Calculated properties

* C₂F₆Hg₂O₆S₂ (space group P1̄, triclinic), pressure: 1.5 GPa: r²SCAN+D3(BJ) calculated band gap 3.99 eV
* CsRb2CdF5 (space group Immm), -2.25% biaxial strain in the (100) plane: r²SCAN0 calculated band gap 7.57 eV
* K2NiF4-type dicalcium germanate: revTPSS calculated band gap 3.32 eV
* F₅InMg (space group C2/c, monoclinic): HSE06 calculated band gap 6.99 eV
* As₂BiLi₁₂P (space group Imm2, orthorhombic), uniaxially strained by -3.6% along [010], zero transverse strain: HSE06 calculated band gap 0.90 eV
* Mg₄SSe₄Zn (space group P1, triclinic): HSE06 calculated band gap 3.51 eV
* Bi₄Sn₃ (space group P4̄3m, cubic), pressure: 2 GPa: optB88-vdW calculated band gap 0.00 eV
* Bi₃La₄Te (space group P2/c, monoclinic): mBEEF calculated band gap 0.00 eV